BEEF-vdW predicts that tetragonal Nb2Si2Zr [P4/mbm, no. 127] has a calculated E_gap of 0.00 eV.

MACE-MPA-0 (machine-learned potential) gives Ga5Al3N7P [P3m1] a bulk modulus B of 137 GPa.

r2SCAN+rVV10 predicts that Sc2SeTe2 [R-3m] (+2.25% shear strain between [1-100] and [11-20]) has an average nearest-neighbor distance of 2.817 Å, a minimum distance from Sc to its nearest neighbors of 2.811 Å and a longest Sc–neighbour distance in the first coordination sphere of 2.892 Å.

PET-OMAD-S (machine-learned potential) predicts that CsCl-type ruthenium monosilicide [Pm-3m, no. 221] (-2.4% [111] uniaxial strain) has a strain-induced change in total energy of 6.158 meV/atom and a σ_uniaxial (tensile > 0) of -7.021 GPa.